Calculations on InAl6Sb5As2 (Imm2) with PET-MAD-S 1.6 (machine-learned potential) yield a bulk elastic modulus of 54 GPa.

With MACE-MPA-0+D3(BJ) (machine-learned potential), we obtain for HfPtSe4 (P2/m) a bulk elastic modulus of 42 GPa.

Calculations on NbTi3O8 (C222, no. 21) with SevenNet-0 (machine-learned potential) yield a bulk elastic modulus of 157 GPa.

With revPBE, we obtain for CdSnAs2 (R-3m) a bulk elastic modulus of 60 GPa.